DFT results

| Crystal | System | Functional | Remark | Area-normalised count of contacts from film nitrogen to electrode molybdenum [per nm²] | Minimum distance between N in the film and Mo in the electrode [Å] | Average contact length d_avg from nitrogen in the film to molybdenum in the electrode [Å] | Area-normalised count of contacts from film oxygen to electrode molybdenum [per nm²] | Minimum distance between O in the film and Mo in the electrode [Å] | Average contact length d_avg from oxygen in the film to molybdenum in the electrode [Å] |
|---|---|---|---|---|---|---|---|---|---|
| Mo(110)/wz-Al0.67Sc0.33N(0001)/Mo(110) heterostructure under short-circuit conditions | 8 cation planes thick, ordered alloy with zigzag chains of the rarer cation, bcc Mo strained to fit the film, single domain, with 1/3 O added for each outermost cation at its top interface, polarized away from the top interface, at the interface that the polarization points away from | r2SCAN+rVV10 | not checked against measurements; an interface reacted | 20.5 | 1.96 | 2.17 | 6.0 | 2.10 | 2.21 |